formula	space group	theory	result
900 °C-grown InAs + 47% GaAs alloy (anion share 0.58, Be dopant at 10^19.15 atoms/cm³)	-	HSE (33% exact exchange) defect energies in mass action	log₁₀ of the hole density in cm⁻³ 19.15; log10 of the compensating charge density in cm⁻³ 15.37; chemical-potential supersaturation -0.164 eV
Nb₂Si₃Zr₃	P6₃/mcm	DFT-r2SCAN	density 6.29 g/cc; formation energy with respect to competing phases 16 meV/atom; E_coh 6.35 eV atom⁻¹; D(E_F) 0.54 per eV per atom
LiS₄TlZn₂	I4̄	r2SCAN+rVV10	calculated bandgap 1.52 eV
Al₂C₅Ta₄Ti₂	R3̄m	DFT-r2SCAN	net spin moment 0.00 Bohr magnetons per atom